DFT results

ZnLiFrPo2 in I-4m2, No. 119 / r2SCAN+D3(BJ)-ATM / mean electron mass 0.11 m_e
Fe4Pt in I4/m, (110) surface, 9.2 Å film / r²SCAN / density of states within about 0.2 eV of the Fermi level 0.730 states/eV per atom / spin polarisation near the Fermi level -57.24 % / largest spin moment on one atom 3.268 μB
strontium orthostannate (Sr2SnO4) in Cmce, No. 64, H atom occupying an O lattice site (4-fold site), 1 in 16 / r²SCAN / lattice constant a 5.692 Å / lattice constant b 12.75 Å / lattice constant c 5.822 Å / mean distance from the doped site to its 2 nearest neighbours 2.019 Å / change in volume per atom 1.462 %
HfZr2C3 in P-3m1, (10-10) surface, 11.4 Å film / r²SCAN / work function 3.56 eV
NiAl2O4 in I41/amd, B substituting for Ni, 1 in 4 / PBEsol / density of states within about 0.4 eV of the Fermi level 0.323 states/eV per atom / spin polarisation near the Fermi level -99.95 % / net spin moment of the cell 5 μB / largest spin moment on one atom 1.423 μB
SrHg2In2 intermetallic in I4/mmm, No. 139 / PBEsol / volume 26.4 Å³/atom
BaTiF6 in R-3m / r2SCAN+D3(BJ)+SOC (remark: doubtful: it includes the strain energy of another functional's geometry) / energy of formation -3.98 eV/atom
Sc2TeSe in P-6m2, (11-20) surface, 5.8 Å film / r2SCAN+SOC (remark: doubtful: it includes the strain energy of another functional's geometry) / surface energy 0.83 J/m2
AuAg4Al in Cmmm / r²SCAN / energy of formation -0.09 eV/atom
zirconium titanium nitride (ZrTi2N3) in P-3m1, No. 164, Hf atom occupying a Zr lattice site, 1 in 8 / mBEEF (remark: doubtful: it includes the strain energy of another functional's geometry) / substitution energy -0.06 eV
LaScZn2 intermetallic in P4/mmm, No. 123, (110) face, 7.3 Å film / HSE12s (remark: doubtful: it includes the strain energy of another functional's geometry) / surface energy 0.99 J/m2
Cs2SrSn2S4 in C2/m / rSCAN (remark: doubtful: it includes the strain energy of another functional's geometry) / energy of formation -1.26 eV/atom
SnGe9Si2 in Cm, No. 8, neutral Sn-on-Si antisite (site 2 of 2), 36-atom cell / HSE06 / computed widest gap near the Fermi level 0.457 eV / computed gap between filled and empty levels 0.457 eV
W2Ru5Ir intermetallic in I4/mmm, No. 139, Pt atom occupying an Ir lattice site, 1 in 4 / vdW-DF-cx / density of states within about 0.4 eV of the Fermi level 0.774 states/eV per atom
h-barium titanium oxide, W atom occupying a Ti lattice site (site 1 of 2), 1 in 6 / vdW-DF-C09 / computed widest gap near the Fermi level 1.762 eV / computed gap between filled and empty levels 0.000 eV; vs observed: BaTiO3 (perovskite): band gap = 3.2 eV (approximate, undoped)
Y5Cu4Ga in P4/mmm, (110) surface, 4.9 Å film / HSE06 / work function 3.24 eV